When Y3Pt3InSn2 (space group #38) is calculated with r2SCAN, the absorption of a small sphere in water (400 to 700 nm) is 13 μm²/μm³ and the absorption of a small sphere in water (700 to 1350 nm) is 4.4 μm²/μm³.